non-crystalline In-Zn oxide of metal composition In:Zn = 1:1, nearest metal to an H on metal at an O vacancy holding two H (charge 0) / HSE06 ΔSCF on r2SCAN geometries (remark: not checked against measurements; a learned potential made the glass; most sites include a lasting rearrangement of the glass) / In 3d core-level shift (CLS) averaged over 5 In sites and referenced to the mean In binding energy in the defect-free film 0.02 eV / minimum In 3d core-level binding-energy shift over 5 In sites (relative to the In mean in the defect-free film) -0.11 eV / In 3d binding energy minus its mean over In atoms in the defect-free film, highest of 5 sites where the atom in question is In 0.18 eV / 1σ width of the In 3d core-level shift (CLS) distribution for the 5 sites where that species is In 0.11 eV
isolated neutral Sr–Ag atom pair, lowest unrestricted SCF solution located / scalar-relativistic Hartree-Fock (remark: unlike r2SCAN's) / N↑ − N↓ at 0.45 Å separation 5